{"compound": "CaCu4P2", "space_group": "P42/mnm", "method": "r²SCAN", "resistivity temperature coefficient α at 300 K [% per K]": 0.38, "ρ(77 K) [μΩ cm]": 2.2, "electrical resistivity ρ at 300 K of a 8 nm wire oriented along the most favourable of the three axes [μΩ cm]": 21, "electronic mean free path λ at T = 300 K weighted by contribution to the current [nm]": 20, "Drude relaxation time at 300 K [fs]": 30, "electronic part of the thermal conductivity at 300 K derived from the electrical resistivity via the W–F law [W/m-K]": 43}
{"compound": "Ga12PdHo4", "space_group": "Im-3m, cubic", "method": "r²SCAN", "resistivity temperature coefficient α at 300 K [% per K]": 0.35, "ρ(77 K) [μΩ cm]": 4.7, "electrical resistivity ρ at 300 K of a 8 nm wire oriented along the most favourable of the three axes [μΩ cm]": 57, "electronic mean free path λ at T = 300 K weighted by contribution to the current [nm]": 11, "Drude relaxation time at 300 K [fs]": 15, "electronic part of the thermal conductivity at 300 K derived from the electrical resistivity via the W–F law [W/m-K]": 28}